{"formula": "dissociative ionization of gaseous BiCl3 into BiCl2 + Cl⁺ + 2 e⁻ by electron impact", "xc": "PBE0-D3(BJ)//ωB97X-D3(BJ)", "remark": "not checked against measurements", "0 K thermochemical limit for the reaction [eV]": 16.07}
{"formula": "gas-phase dissociative ionization e⁻ + Al(C5Me5)Me → Al(C5Me5) + CH3⁺ + 2 e⁻", "xc": "r2SCAN-D4//ωB97X-D3(BJ)", "remark": "not checked against measurements", "0 K thermochemical limit for the reaction [eV]": 11.33}
{"formula": "gas-phase ion-pair formation e⁻ + InMe2(dmae) → InMe(dmae)⁺ + CH3⁻ + e⁻", "case": "dmae: 2-dimethylaminoethoxo", "xc": "r2SCAN-D4//ωB97X-D3(BJ)", "remark": "not checked against measurements", "0 K thermochemical limit for the reaction [eV]": 8.14}
{"formula": "reaction W(OH)3(g) + e⁻ → W(OH)2(g) + OH⁺(g) + 2e⁻", "xc": "B2GP-PLYP-D3(BJ)//ωB97X-D3(BJ)", "remark": "not checked against measurements; a ground state's spin is unsure", "0 K thermochemical limit for the reaction [eV]": 17.13}